Calculated properties

B3PW91 predicts that a substitutional As impurity at the Se site (As_{Se}) in SrLaAgSSe2 in #63 (1 out of 12) has a calculated ε(lowest unoccupied) − ε(highest occupied) of 0.000 eV. HISS predicts that a substitutional C impurity at the N site (C_{N}) in AcZn2PN4 in #121 (1 out of 16) has a calculated ε(lowest unoccupied) − ε(highest occupied) of 1.948 eV, a total magnetic moment per cell of 1 Bohr magnetons and a largest atomic spin magnetic moment of 0.449 Bohr magnetons.